Computed values

NCCN* → CCN* + N* on Ru(0001) | rev-vdW-DF2 (remark: not checked against measurements) | reaction energy E_rxn, non-interacting separate adsorbates -1.41 eV